DFT results

## otherwise saturated H/Si(001)-(2×1) surface, reaction SnH3* + H* → SnH2* + H2(g) (elimination from an adsorbed fragment; the group's H leaves with the other site's H) at the two atoms of one dimer (Si-SnH3 and Si-H), 2.36 nm² cell
RPBE//r²SCAN+rVV10 results
remark: not checked against measurements; a state may be no true minimum; the path's product lies well above the lowest
reverse activation barrier Ea,r with respect to the adsorbed products: 0.06 eV

## a Si dangling bond (backed by three N) near the interface of Si3N4 on the polar faces of Al0.25Ga0.75N, 5.1 Å into the amorphous Si3N4 from interface 2, the N face, (000-1), of Al0.25Ga0.75N against Si3N4, total charge 0, reaction: Si• + NH3 → Si-NH2 + H
HISS results
remark: one path at one site in one model; the bonds that change differ from those named; an end point may not be fully relaxed; not checked against measurements
reverse barrier: 0.38 eV

## near-interface Si dangling bond backed by three Si, SiO2 on Si(001), model 3, 0.8 Å into the Si from interface 2, total charge 0, reaction: Si• + HF → Si-F + H
HISS results
remark: one path at one site in one model; the released atom ends up bonded, not free; the products have a lower arrangement; not checked against measurements
reverse barrier: 1.56 eV
reaction energy: -0.29 eV

## pristine α-Al2O3(0001), reaction AlMe2* → AlMe* + Me* (further dissociation; following AlMe3 → AlMe2* + Me*; the grafted Al is bonded to three O of the surface), 1.37 nm² cell
ωB97M-V//r²SCAN+rVV10 results
remark: not checked against measurements; other bonds change too
reverse barrier: 0.36 eV

## SiO2 on Si0.75Ge0.25(110) strained to Si, Si dangling bond (backed by three Si, a centre of the Pb family) near the interface, 0.7 Å into the Si0.75Ge0.25 from interface 2, total charge 0, reaction: Si-H + HF → Si-F + H2
r²SCAN+rVV10 results
remark: one path at one site in one model; an end point may not be fully relaxed; the products have a lower arrangement; not checked against measurements
reverse barrier: 1.21 eV
reaction energy: 0.10 eV

## GaAs(100)-(2×2), ending in As dimers with one H each, etch step *Ga + *AsH + HF(g) + NH3(g) → *Ga-F + *AsH-H + NH3(g) (HF splitting its H-F bond over Ga and AsH, with NH3 as the proton's relay), 1.28 nm² cell
HSE06-D3(BJ)//r²SCAN+rVV10 results
remark: not checked against measurements; a higher saddle may lie on the way; a lower path may exist; the saddle covers only a later part of the step; the saddle covers only part of the step
reverse barrier height referenced to the adsorbed products: 0.26 eV

## clean InN(0001)-2×2 with In adatoms, reaction HCl(g) → Cl* + H* (dissociative adsorption; Cl goes to the In adatom and H to the In rest atom) at an adatom and the nearest rest atom (bare In and bare In), 1.30 nm² cell
HSE06-D3(BJ)//r²SCAN+rVV10 results
remark: r2SCAN+rVV10 missed its lab check on barriers; a barrierless path may exist; its electronic state is in doubt; the path was followed in a higher electronic state
reverse barrier: 1.77 eV

## amorphous SiO2 terminated with free OH groups at 1.4 per nm², etch step (*O)3SiF + HF(g) + NH3(g) → (*O)2SiF2 + *OH + NH3(g) (HF breaking the Si-O back bond, with NH3 as the proton's relay), at the Si that starts bonded to F at 1.58, O at 1.62, O at 1.64 and O at 1.66 Å, whose 1.66 Å bond breaks, 1.45 nm² cell
HSE06-D3(BJ)//r²SCAN+rVV10 results
remark: r2SCAN+rVV10 missed its lab check on barriers; a barrierless path may exist; a higher saddle may lie on the way; one patch of a glass that a learned potential made; one site of one small amorphous model; the saddle covers only a later part of the step; the saddle covers only part of the step; the surface is metastable, as it has a lower form
reverse activation barrier with respect to the adsorbed final state: 0.98 eV